First-principles data

amorphous indium gallium zinc oxide with an atomic ratio of In:Ga:Zn = 4:1:1, O atom (bonded to 3 In; 1.64 Å from the defect) at interstitial H (charge +1; as a hydroxyl; nearest metals Zn at 2.4 Å, In at 2.5 Å, In at 2.6 Å, In at 2.7 Å and In at 2.7 Å) by HSE06 on r2SCAN geometries (remark: such values missed their lab check; a learned potential made the glass; the sign means little, as η is near 1) -> nuclear quadrupole coupling constant C_Q of ¹⁷O 1.42 MHz
amorphous In-Ga-Zn oxide (In:Ga:Zn = 5:1:3), O atom (neighbours Ga at 1.87 Å (which has 5 O), In at 2.06 Å (5 O), In at 2.12 Å (5 O); 2.68 Å from the defect) at an O vacancy holding two H (charge 0; as two H on metals; the missing O was bonded to 3 In and 1 Zn; nearest metals In at 1.9 Å, In at 2.5 Å, In at 2.5 Å, Zn at 2.6 Å and In at 3.6 Å) by HSE06 on r2SCAN geometries (remark: such values missed their lab check; a learned potential made the glass) -> nuclear quadrupole coupling constant C_Q of ¹⁷O -4.93 MHz, quadrupole asymmetry parameter η 0.74